DFT results

MnPd14Cu (P4/mmm), neutral missing palladium atom (site 3 of 5), 32-atom supercell, referenced to the pure elements by PET-OMat-S (machine-learned potential) → E_form 1.2 eV
TaCo2Cu (P4/mmm), neutral missing cobalt atom, 32-atom supercell, referenced to the pure elements by HSE06 (remark: doubtful: it includes the strain energy of another functional's geometry) → E_form 1.7 eV
LaFeRuGe2 (I-4m2), neutral Ge vacancy, 25-atom cell, from the pure elements by PET-OMat-S (machine-learned potential) → E_form 2.7 eV
CaLa2Si2 (P4/mbm), neutral missing silicon atom, 30-atom supercell, referenced to the pure elements by HSE06 (remark: doubtful: it includes the strain energy of another functional's geometry) → E_form 2.4 eV